Computed values

According to r²SCAN, amorphous Sn69In31 oxide (remark: a learned potential made the glass) has a static dielectric constant of 15.0.